Crystal  Space group  Case  Functional  Remark  Result
Ti5Si3  P63/mcm  zirconium diffusion via vacancies, occupying the Ti lattice site, associated with a missing Ti atom  PBEsol on r2SCAN geometries  not checked against measurements; a structure wasn't relaxed in its final electronic state  binding energy of the solute–vacancy pair (positive values mean binding) 0.02 eV
Al3Ru2  I4/mmm  freestanding 1.26-nm-thick (101)-oriented thin film, atomic layers: 21, termination: Al on both faces, as-cut spacing to next Al layer: 0.58 Å  r²SCAN  not checked against measurements  energy per atom relative to the bulk crystal at 0 K (excess atoms referenced to Al metal) 0.242 eV/atom; excess energy per unit nominal surface area at 0 K with metallic aluminum as the reference for surplus atoms 1.82 J/m2
amorphous InGaZnO4 (cooled at 3 K/ps)  -  O atom (bonded to 2 Ga and 1 Zn; 3.95 Å from the defect) at an O vacancy (charge 0; the missing O was bonded to 2 In and 2 Zn; nearest metals In at 1.9 Å, In at 1.9 Å, Zn at 2.2 Å, Zn at 2.3 Å and Ga at 3.4 Å)  r²SCAN  such values missed their lab check; a learned potential made the glass  ¹⁷O NMR quadrupolar coupling parameter C_Q 4.93 MHz; quadrupolar asymmetry parameter ηQ 0.42
bare (110)-oriented Mo  -  band of the C-H stretch of CH3 bonded to two Mo and Pt (the highest in wavenumber of 3 such; one mode per cell) at the reacting site after the step Pt(MeCp)Me3 → Pt(MeCp)Me2* + Me*, cell area 1.1 nm²  PBEsol  other bonds also changed, which the equation doesn't show; the product may have lower forms  mean internuclear distance r of the bonds taking part in the stretch 1.107 Å
tetragonal (P42/nmc) ZrO2 with Mg on 3.12% of the cation sites, compensating vacancies on 1.56% of the O sites and uncompensated vacancies on 1.56% of the O sites  -  stress-free, one quasi-random Zr31MgO62 cell  PBEsol  the same calculation in r2SCAN+rVV10 missed its lab check  E − E_Pca2_1 11.5 meV per formula unit
2H-AlN  -  (Be(Al)–V(N)) defect complex, charge +1, spin 1/2, about Cs symmetry, nucleus: Al with 4 N at 1.88 to 1.91 Å, 3.0 Å from the atom with the most spin, mean of 2 alike  DD-PBE0 on HSE06 geometries  -  net spin within the atom's Voronoi cell 0.004 electrons
monoclinic Ga2O3  -  (Li(Ga)–Zn(Ga)) defect complex, charge 0, spin 1/2, on the Ga site with 4 O at a mean 1.84 Å and the Ga site with 4 O at a mean 1.84 Å, about C1 symmetry, nucleus: O with 2 Ga at 1.85 to 1.96 Å and 1 Zn at 1.94 Å, 2.28 Å from the atom with the most spin  r2SCAN on HSE06 geometries  in a test radical the isotropic part was over 25% off the all-electron value  isotropic ¹⁷O hyperfine constant A_iso -90.1 MHz; anisotropic part b of the ¹⁷O hyperfine interaction (A∥ = a_iso + 2b) -55.6 MHz
aqueous-phase oxidation of In(OH)2(H2O)-PH2 (a model cluster for InP) with Cl2 at the In-P bond  -  microsolvated by 3 additional H2O, c(etchant) = 1 mol/L, oxidation in multiple steps  LC-ωPBE-D3(BJ)/SMD//B3LYP-D4  this method missed its lab check; no saddle was found, so a constrained structure stands in for it; includes the metal's uptake of water; the metal may hold too few waters  relative Gibbs free energy of TS1 vs. separated reactants (P–Cl formation with Cl–Cl cleavage, 25 °C) -8.0 kJ mol⁻¹